First-principles data

Within HSE06 hybrid DFT, Pt at an interstitial site in diamond cubic Si in Fd$\bar{3}$m, No. 227 is found to have a distance from the Pt atom to its nearest neighbour, Si (charge 0) of 2.38 Å.